{"formula": "gallium(III) nitride", "case": "arsenic atom occupying a nitrogen lattice site next to a cadmium atom occupying a gallium lattice site, charge 0, spin 1/2, about Cs symmetry, nucleus: Ga with 3 N at 1.92 to 1.94 Å and 1 As at 2.28 Å, 2.28 Å from the atom with the most spin", "xc": "HSE06", "remark": "the isotropic part lacks core polarization", "isotropic ⁶⁹Ga hyperfine coupling a [MHz]": -46.0, "axial ⁶⁹Ga hyperfine coupling b (A∥ = a + 2b) [MHz]": 2.40}